Computed values

Formula	Method	Interfacial separation [Å]
Co (0001)/LaOBr (001)	r²SCAN+rVV10	2.54
Rh (111)/LaInO3 (100)	r²SCAN+rVV10	1.64
Ni(111) on TiSi2(111) (C54 structure)	r²SCAN+rVV10	1.49
Cr(110) on LaScO3(010) (orthorhombic perovskite structure)	r²SCAN+rVV10	1.36
Au (111)/polar orthorhombic hafnia-type HfO2 (210)	r²SCAN+rVV10	2.16
Ni (111)/PbWO4 (001)	r²SCAN+rVV10	1.53
Cr(110) on YF3(010) (β-YF3 structure)	r²SCAN+rVV10	1.84
Ca(001) on C(0001) (graphite structure)	r²SCAN+rVV10	2.31
Au (001)/MgSiN2 (010)	r²SCAN+rVV10	2.08
Co (0001)/Ta2O5 (111)	r²SCAN+rVV10	1.64
Bi (0001)/rutile-type SiO2 (110)	r²SCAN+rVV10	2.57
Cu(111) on ReO3(110) (rhenium trioxide structure)	r²SCAN+rVV10	1.38